formula, symmetry, case, method, density of states within about 0.2 eV of the Fermi energy [states/eV per atom]
PbRuAs2, R3m, at 4 GPa, GGA-PBE, 0.741
GaAuSTe, Fmmm, -, GGA-PBEsol, 0.605